DFT results

r²SCAN run on orthorhombic ZrY₂O₅ (Pnma) finished: total magnetic moment per atom = 0.00 μ_B/atom
r²SCANh run on triclinic Sn₁₅Zn₁₆TiAs₈P₂₄ (P1) finished: total magnetic moment per atom = 0.00 μ_B/atom
r²SCAN run on triclinic Zn₂Ta₉ (P1̄) finished: total magnetic moment per atom = 0.00 μ_B/atom
r²SCAN run on hexagonal V₇ScO₁₉ (P6₃mc) finished: total magnetic moment per atom = 0.00 μ_B/atom